Computed values

C11H10ClCuN3O2 (P-1) by r²SCAN+rVV10 → elastic stiffness C45 -1.5 GPa, elastic stiffness C46 -0.7 GPa, elastic stiffness C56 -1.9 GPa